DFT results

r2SCAN gives Sn(Al) (site 2 of 6) in Al2PAs (Cm) (1 in 18) a lattice constant a of 13.10 Å, a lattice parameter b of 3.953 Å, a cell parameter along the c axis of 11.19 Å, a ⟨dNN⟩ (dopant site, 4-fold coordination) of 2.571 Å and a ΔV/V (per-atom volumes) of 0.978 %.

B3LYP predicts that Co2ZnS4 (I41/amd) has a calculated largest Eg near the Fermi energy of 2.127 eV and a calculated occupied-unoccupied gap of 2.127 eV.

r2SCAN+rVV10 gives a 2D form of TiSSe (R3m) (1 layer) an E_vac − E_VBM of 6.48 eV.

PBEsol gives the (11-20) face of Hg2CdS3 (P3m1) (6.2 Å film) an electron affinity (EA) of 4.53 eV.